First-principles data

Crystal & Space group & Case & Method & Result \\
\hline
TiWO$_{5}$ & Amm2 & -3% biaxial strain in the (100) plane & PBE & electronic DOS in a window of about ±0.2 eV centered on the Fermi energy 0.096 states/eV per atom; average in-plane stress (tensile positive) -16.81 GPa \\
TaNbAsP & Cm & -2.25% biaxial strain in the (010) plane & r2SCAN & electronic DOS in a window of about ±0.2 eV centered on the Fermi energy 0.138 states/eV per atom \\
MoSeTe & - & two-dimensional (2D) nanosheet & PBEsol & electronic DOS in a window of about ±0.2 eV centered on the Fermi energy 0.319 states/eV per atom \\
Ni3CuAl4 & R-3m & -2% biaxial strain in the (0001) plane & PBEsol & electronic DOS in a window of about ±0.2 eV centered on the Fermi energy 0.328 states/eV per atom; strain-induced change in total energy 11.71 meV per atom; average in-plane stress (tensile positive) -8.028 GPa \\